Simulation summary

Q: What does rev-vdW-DF2 give for MoF$_{6}$ adsorbed on Mo(110) with an O precoverage of 10.7 nm⁻² (1.12 nm² of surface per periodic cell) (remark: the layer rearranges into a higher form than its reference, and a lower one may exist; an adsorbed state may be short-lived; the layer has a lower arrangement that the search missed)?
A: The nearest-neighbour F_ads–Mo_surf distance is 2.16 angstrom and the maximum Mo-F bond length within the adsorbate is 2.12 angstrom.

Q: What does rev-vdW-DF2 give for MoF$_{6}$* on Mo$_{3}$Si(110) (Si-terminated) with 14.8 H per nm² pre-adsorbed (1.35 nm² of surface per periodic cell)?
A: The nearest-neighbour F_ads–Mo_surf distance is 2.21 angstrom, the nearest-neighbour F_ads–Si_surf distance is 1.75 angstrom and the maximum Mo-F bond length within the adsorbate is 2.19 angstrom.